- reaction MoH2(EtCp)2* + H* → MoH2(EtCp)* + EtCpH* on Mo(110), EtCpH: 1-ethylcyclopentadiene: harmonic transition-state theory on r2SCAN+rVV10//rev-vdW-DF2 (remark: the same calculation in rev-vdW-DF2 missed its lab check on barriers; a much lower path may exist; only an estimate, as no saddle converged) base-10 logarithm of the per-site forward rate constant in s⁻¹ at 200 °C and unit coverages -14.4, base-10 logarithm of the per-site forward rate constant in s⁻¹ at 300 °C and unit coverages -9.5, base-10 logarithm of the per-site forward rate constant in s⁻¹ at 400 °C and unit coverages -6.1, 300 °C reverse rate constant per site at unit coverages, log10(k/s⁻¹) -5.5
- gas-phase dissociative ionization e⁻ + AlMe(OiPr) → Al(OiPr) + CH3⁺ + 2 e⁻: CCSD(T)//ωB97X-D3(BJ) (remark: not checked against measurements) thermodynamic threshold (T = 0 K) 11.15 eV
- uncovered (110) face of tungsten, C atom (in C8H24N4Ta; bonded to 3 H and N, and to W of the surface) of reacted Ta(NMe2)5 (split into C8H24N4Ta (on W) and C2H6N (on W)), coverage 0.88 per nm²: r2SCAN+rVV10 (remark: other products may be lower) d_min(C–H) 1.10 Å, C-H bond length (max) 1.13 Å, C-N bond distance 1.46 Å, carbon–tungsten bond distance to the surface 2.63 Å, vertical distance above the highest heavy atom of the adsorbate-free surface 2.5 Å
- gaseous Mo(iPrCp)H, name: hydrido(isopropylcyclopentadienyl)molybdenum: ωB97M-V//ωB97X-D3(BJ) (remark: the singlet is spin-contaminated, so the true gap is probably about twice this; a ground state's spin is unsure) singlet–triplet splitting ΔEST (singlet minus triplet, no ZPE) 0.21 eV
- amorphous In₂O₃ containing an F_i defect, at a site where it rests at charge -1 as a fluoride ion, with F bonded to In at 2.17 Å, In at 2.26 Å, In at 2.55 Å, Fermi level at the conduction band minimum, against ½F2: HSE06 (relaxed in HSE06) (remark: a learned potential made the glass; not checked against measurements; one site in one model) charged-state formation energy (q = -1) -2.78 eV
- rhombohedral zirconium aluminum carbide (Zr₃Al₄C₆) in R3̄m: r²SCAN a_hex 3.340 Å, cell dimension c referred to hexagonal axes 49.191 Å
- borophosphosilicate glass with three B and two P to 14 Si (modelled as Si28B6P4O75), reaction B-O + H2 → B-H + H-O of one molecule with one B-O bond, at one 1.35 Å bond picked as typical, with the attacked B bonded to 3 O, and the leaving O to 1 B and 1 Si at an angle of 149° to the bond: r2SCAN+rVV10 (remark: the glass is a bond-switching model) computed Γ-point band gap of the cell before the molecule is introduced 5.71 eV, computed band gap Eg of the simulation cell (Γ point, pre-reactive complex) 5.81 eV
- amorphous SiO2 with 4.1 OH per nm², reaction [C2H3O2]* + Ru(EtCp)(NC4H4) → EtCp* + [C2H3O2]Ru(NC4H4) (Ru(EtCp)(NC4H4) = (ethylcyclopentadienyl)(pyrrolyl)ruthenium) at a full inhibitor layer of acetic acid (bound by AcOH + OH* → C2H3O2* + H2O; 3.4 per nm²), less one molecule per cell,, 1.45 nm² cell: r2SCAN+rVV10 (remark: not checked against measurements; one patch of a glass that a learned potential made; the slab has a lower form) reaction energy before product desorption, relative to the separated reactants 1.38 eV, reaction energy between isolated reactants and isolated products 2.96 eV
- aqueous [Ni(C4H4O5)(H2O)5], octahedral, triplet, ligand bound by 1 carboxyl O, protonated at alcohol O; ligand, in any protonation state: L-malate: B3LYP-D4/C-PCM with no outer waters bond distance between the nickel centre and the carboxyl O donor atom 2.038 Å, min. Ni–water bond length 2.088 Å, maximum Ni–O(water) bond length 2.108 Å
- a-In-Ga-O (In:Ga = 1:2) containing an O_i defect, at a site where it rests at charge 0 as a peroxide ion, with O bonded to Ga at 1.91 Å, Ga at 1.94 Å, and O bonded to Ga at 1.99 Å, Ga at 2.03 Å, Fermi level at the conduction band minimum, against ½O2: r²SCAN (remark: a learned potential made the glass; not checked against measurements, and a related check on crystals missed; one site in one model) charged-state formation energy (q = 0) 0.88 eV, charged-state formation energy (q = -2) -0.82 eV
- α-gallium mononitride, Ir interstitial defect (Irᵢ), in its lowest form at each charge: r²SCAN (remark: not checked against measurements) V_rel (q = +1, EF = VBM) 22.7 Å³, relaxation volume for q = +1, EF at the CBM 28.4 Å³, sensitivity of the defect formation energy to biaxial tensile strain in the (001) plane, charge state +1, electron chemical potential at the VBM -381 meV/%, strain derivative of the defect formation energy for uniaxial stress along [100] (tensile strain positive), charge state +1, EF at the VBM, minimum over defect orientations -130 meV/%, maximum strain derivative of the defect formation energy over orientations, uniaxial tension along [100], charge state +1, Fermi level at the VBM -127 meV/%
- bare anatase TiO₂(101) surface, top Ti atom (originally bonded to 5 O) carrying 1 Me2amd (the surface has 1 H on its O atoms; Me2amd = N,N'-dimethylacetamidinate), 1.55 nm² cell: r2SCAN+rVV10 (remark: a state may be metastable) Bader net atomic charge (NAC) of Ti 2.34 e, summed ligand Bader charge -0.44 e, displacement of the Ti atom toward the vacuum 0.15 Å, shortest bond distance from the Ti atom to the surface 1.86 Å, residual coordination number of the Ti atom to the surface 5
- gaseous Fe(CO)3: ωB97M-V//PBE0-D3(BJ) ΔE(BS singlet − triplet) 37.9 kJ/mol
- amorphous oxide of In and Zn in the atomic ratio 1:1, Zn atom (bonded to 4 O; 2.61 Å from the defect) at interstitial H (charge +1; as a hydroxyl; nearest metals Zn at 2.4 Å, In at 2.5 Å, Zn at 2.6 Å, In at 2.6 Å and In at 2.7 Å): LAK on r2SCAN geometries (remark: such values missed their lab check; a learned potential made the glass) ⁶⁷Zn NQCC (C_Q) -10.2 MHz
- P substituting for Ru at the Σ3 (111)[11̄0] symmetric tilt grain boundary in CsCl-type RuAl, 6.49 solute atoms per nm²: r2SCAN + Landauer transport (remark: this method missed its lab check on pure metals' clean boundaries; the functionals differ widely on the added resistance; may not be converged) solute contribution to the specific grain boundary resistance 0.11 fΩ m², RA 1.61 fΩ m², mean electron reflection probability 69.1 %, Landauer conductance per unit area 0.4291 ×10¹⁵ S/m²
- peroxide state of self-trapped holes (charge +2) in amorphous In-Ga oxide with cation ratio In:Ga = 2:1, on atoms within a few Å of an O site at the top of the valence band, originally bonded to In at 2.02 Å, In at 2.07 Å, In at 2.14 Å, Fermi level at the conduction band minimum, against the perfect film: DD-PBE0 (remark: a learned potential made the glass; not checked against measurements, and a related check on crystals missed; one site in one model) charged-state formation energy (q = +2) 3.50 eV
- lone W adatom on a suspended h-BN sheet, one layer thick, with a tetravacancy of one N and its three neighbours, its 6 edge atoms replaced by O: rev-vdW-DF2 on r2SCAN+rVV10 geometries (remark: not checked against measurements; assumes that the spin changes freely) activation energy for penetration of the sheet from the site where it lands 1.08 eV
- cubic diamond (carbon), O–O complex (OC–OC), charge -2, atom: C with 1 O at 1.36 Å and 3 C at 1.51 to 1.58 Å, 1.4 Å from the defect: HSE06 ΔSCF on r2SCAN geometries (remark: such values missed their lab check) C 1s XPS chemical shift relative to the defect-free host -0.21 eV
- the gas-phase reaction V(NtBu)(OiPr)3 → V(NtBu)(OiPr)2 + OiPr: a collision-limit estimate on r2SCAN-D4//PBE0-D3(BJ) (remark: not checked against measurements) log10 of the upper limit to the high-pressure-limit rate constant (s⁻¹) at 200 °C -19.8, log10 of the upper limit to the high-pressure-limit rate constant (s⁻¹) at 300 °C -12.7, log10 of the upper limit to the high-pressure-limit rate constant (s⁻¹) at 400 °C -7.6
- the gas-phase reaction Ti(CH3)Cl3 → TiCl3 + CH3: optB88-vdW//PBE0-D3(BJ) enthalpy change for the reaction at 298 K 246.3 kJ/mol
- MoOCl₄ + SiH₃ → MoOCl₃ + SiH₃Cl reaction with all species adsorbed on the Si-terminated (112) surface of the tetragonal phase of MoSi₂: harmonic transition-state theory on optB88-vdW//rev-vdW-DF2 (remark: the same calculation in rev-vdW-DF2 missed its lab check on barriers; the path may rise further; only an estimate, as no saddle converged) 300 °C reverse rate constant per site at unit coverages, log10(k/s⁻¹) 5.4
- uncovered (111) face of rhodium, C atom (in C5H5Mg; bonded to H, 2 C and Mg; one of 5 alike) of reacted MgCp2 (split into C5H5Mg (on Rh) and C5H5 (on Rh)), coverage 1.01 per nm²: r2SCAN ΔSCF on r2SCAN+rVV10 geometries (remark: its lab check passed, but had no case like this; other products may be lower; a charge-transfer final state, so the main line may lie higher) Fermi-referenced C 1s XPS binding energy calibrated to a single measured peak 284.16 eV
- a free-standing (100) film of 6 cation layers cut from monoclinic (P21/c) HfO2, with 1 NH3 taken up on each face per 27 Å² cell: LDA on r2SCAN+rVV10 geometries (remark: not checked against measurements; sensitive to the arrangement of H) size of the vacuum-level shift from one face to the other 0.00 eV
- gaseous SiH2(OH2)⁻, doublet, in loosely held pieces, anion of: aquadihydridosilicon: ωB97X-D3(BJ) Hirshfeld charge q(Si) -0.50 e, Hirshfeld atomic spin population of silicon 0.91
- amorphous oxide of In and Ga in the atomic ratio 1:5, Ga atom (bonded to 4 O at 1.82 to 1.88 Å), defect-free, quenched sample 2: r²SCAN (remark: such values missed their lab check; a learned potential made the glass) gallium-71 quadrupolar coupling C_Q -13.4 MHz, EFG asymmetry parameter η 0.50
- bare germanium (001) wafer surface, 2×1 reconstructed, reaction GeCl2(g) → GeCl2* (addition to dangling bonds; the Ge atom bridges the two sites) at neighbouring atoms of two dimers in one row (bare Ge and bare Ge), 2.56 nm² cell: r2SCAN+rVV10 product r(Ge–Ge), min of 2 new bonds 2.56 Å, product r(Ge–Ge), max of 2 new bonds 2.57 Å
- initially bare TiN(100), then modified (added F: 8.4 per nm²), recoil ejection of F from the surface, kick along the outward normal to the F atom, which has 1 F-Ti bond to the surface and is outermost, 0.71 nm² cell at 0 K: RPBE on r2SCAN geometries (remark: not checked against measurements) energy to remove a neutral F atom to infinity without relaxation 5.44 eV
- cubic CoSi (cobalt monosilicide) in P2₁3, Zn substituting for Co (ZnCo): RPBE (remark: not checked against measurements) formation energy above that of the most favorable Zn site, at the Co-rich extreme where the formation energy of a native defect falls to zero 2.89 eV, formation energy above that of the most favorable Zn site, at the Si-rich extreme where the formation energy of a native defect falls to zero 0.00 eV, relative formation energy of Zn (most stable site = 0) at chemical potentials midway between the two limits 1.16 eV
- H₃PO₄-induced splitting of TiF₃-OTi(OH)₃ (TiO₂ model cluster) at its Ti–O bond under aqueous conditions, 3 further explicit waters, etchant at 1 mol/L, a path on which the metal first binds the new group: ωB97M-V/SMD//B3LYP-D4 (remark: this method missed its lab check; includes the metal's uptake of water; the metal may hold too few waters; forms with a further bridge, which can be much lower, were left out) ΔE_elec of the product complex vs. separated reactants -70.4 kJ/mol
- thermal ALD of RhSi on Si-terminated MnP-type RhSi(011) (axes b < a < c) from RhCp(CO)2, then SiCl4, then H2, doses: 10 Pa for 2 s then 100 Pa for 10 s then 100 Pa for 10 s, with 5 s purges: a mean-field microkinetic model on r2SCAN+rVV10//rev-vdW-DF2 (worse than guessing on published processes) (remark: this model missed its lab check; the model has no sink for the precursor's carbon, so any that stays limits growth; no growth of RhSi; that may be false, as this functional puts deposition too far uphill) net areal density of Rh atoms added per cycle at 100 °C 0.00 atoms/nm², net areal density of Si atoms added per cycle at 100 °C 0.00 atoms/nm², net areal density of Rh atoms added per cycle at 200 °C 0.00 atoms/nm², net areal density of Si atoms added per cycle at 200 °C 0.00 atoms/nm²
- cubic TaC (tantalum(IV) carbide) in Fm3̄m, Oᵢ diffusion: r2SCAN+rVV10 on rescaled r2SCAN geometries (remark: not checked against measurements) Em (3D diffusion, without ZPE) 0.94 eV, ZPE-corrected 3D migration barrier (ZPE from r2SCAN) 0.90 eV
- reaction Ru(PhEt)(chd)* → Ru(cyclo[CH2CHCHCHCHCH])(PhEt)* + H* on Ru(0001) precovered with 1.3 PhEt per nm², 1.59 nm² cell, PhEt: ethylbenzene, chd: 1,3-cyclohexadiene: RPBE//rev-vdW-DF2 ΔEa,app (covered − clean), with gas-phase reference states 0.79 eV